First-principles data

* the reaction ZrCpCl3* → ZrCpCl2* + Cl* on Si-terminated ZrSi2(021) (axes c < a < b): rev-vdW-DF2 (remark: the barrier may be too low, as DFT didn't follow the whole path) d(Zr–Cl) at the transition state for the bond being cleaved 2.92 Å, absolute value of the transition-state imaginary frequency, frozen slab 92 cm-1, Bader charge on the adsorbate in the transition state (net) -0.43 e, ZPE correction to E_a,fwd -0.02 eV
* ZrCl2* + H* → ZrCl* + HCl* on Al-terminated D0₂₃-ZrAl3(110): rev-vdW-DF2 d(Zr–Cl) at the transition state for the bond being cleaved 4.15 Å, length of the forming Cl-H bond in the transition state 1.32 Å, absolute value of the transition-state imaginary frequency, frozen slab 20 cm-1, Bader charge on the adsorbate in the transition state (net) 0.42 e, ZPE correction to E_a,fwd 0.00 eV